DFT results

crystal; symmetry; method; softest optical mode frequency at q = 0 (negative if unstable) [1/cm]
TaW2N3; P-62m; PET-OMat-S (machine-learned potential); 142.6
Ta2NbN3; No. 190; PET-MAD-S 1.6 (machine-learned potential); 150.2
Cd2HgS2Te; No. 156; PET-MAD-S 1.6 (machine-learned potential); 24.91
GaVC2; P63mc; PET-MAD-S 1.6 (machine-learned potential); 94.93
PtBi2 (platinum dibismuthide); No. 139; DFT-PBEsol; 35.01
Ag2NiSn; P4/nmm; DFT-PBEsol; 66.41
TaMo2; No. 63; MACE-MPA-0 (machine-learned potential); 117.3
FePtNi2; Pmmm; SevenNet-l3i5 (machine-learned potential); 77.10
Pb2SnSe2Te; No. 44; PET-MAD-S 1.6 (machine-learned potential); -85.74
CaZrSi2; No. 38; MACE-MPA-0 (machine-learned potential); 148.0
BiSbTe3; No. 10; PET-OMat-S+D3(BJ) (machine-learned potential); 37.32
AgCuIn4; I422; MACE-MPA-0 (machine-learned potential); 50.50
In2GaP2Sb; No. 156; PET-MAD-S 1.6 (machine-learned potential); 40.17
TiW4; No. 69; PET-MAD-S 1.6 (machine-learned potential); 62.79
La3ScGe3; P-6m2; DFT-r2SCAN; 68.57
RbLaF4; No. 166; PET-MAD-S 1.6+D3(BJ) (machine-learned potential); 68.00